First-principles data

crystal & symmetry & case & functional & remark & formation energy with Fermi level in mid gap [eV] \\
\hline
Ba2Sc2(B2O5)(BO3)2 & C2/c & interstitial O, in the growth that favours it most & r²SCAN with HSE06 band edges & further charges may be stable & 1.65 \\
hexagonal ordered Ga$_{0.5}$Al$_{0.5}$Te & P$\bar{6}$m2 & point defect V$_{Al}$, at the defect's most favorable μ limit & r²SCAN+rVV10 with HSE06 band edges & - & 1.34 \\
MgS & F-43m & S vacancy, in the growth that favours it most & r²SCAN with HSE06 band edges & - & 1.33 \\
orthorhombic ordered Cd$_{0.5}$Zn$_{0.5}$Se & Pmn2$_{1}$ & point defect Li$_{Cd}$, at the defect's most favorable μ limit & r²SCAN+rVV10 with HSE06 band edges & - & 0.07 \\
Rb2Bi2(SeO3)3F2 & Cm & Ba on Rb's site, site 2a at 0.42 0 0.34, in the growth that favours it most & r²SCAN with HSE06 band edges & further charges may be stable & 0.40 \\
monoclinic antimony sulfate & P2$_{1}$/c & point defect Cl$_{O}$, site 4e, (x, y, z) = (0.09, 0.55, 0.24), μ limit with the lowest defect E$_{form}$ & r²SCAN with HSE06 band edges & - & 1.72 \\
tetragonal chalcocite (copper(I) sulfide) & - & point defect Li$_{Cu}$, at the defect's most favorable μ limit & r²SCAN with HSE06 band edges & - & 0.33 \\
orthorhombic BeHgS$_{2}$ & Pna2$_{1}$ & point defect Eu$_{Hg}$, at the defect's most favorable μ limit & r²SCAN with HSE06 band edges & - & 1.01 \\
chalcopyrite As$_{2}$BeSn & - & point defect Sb$_{Sn}$, at the defect's most favorable μ limit & r²SCAN with HSE06 band edges & - & 0.83 \\
monoclinic Cu$_{2}$Na$_{2}$S$_{4}$Zr & C2/m & point defect Mg$_{Cu}$, at the defect's most favorable μ limit & r²SCAN with HSE06 band edges & further charges may be stable & 0.84 \\
orthorhombic K$_{3}$NbSe$_{4}$ & Pnma & point defect Ba$_{K}$, Wyckoff position 8d at (0.06, 0.55, 0.29), chemical potential limit that minimizes the defect formation energy & r²SCAN+rVV10 with HSE06 band edges & further charges may be stable & 0.18 \\
cubic Cu$_{6}$Se$_{8}$SnW & F$\bar{4}$3m & point defect Se$_{i}$, at the defect's most favorable μ limit & r²SCAN with HSE06 band edges & further charges may be stable & 2.11 \\